BiSb3In4O12 [Pm, no. 6] by r2SCAN+D4 (remark: doubtful: it includes the strain energy of another functional's geometry) -> formation energy -1.56 eV/atom
LiAg2Cu2 intermetallic [Cmcm, no. 63] by r²SCAN -> formation energy -0.03 eV/atom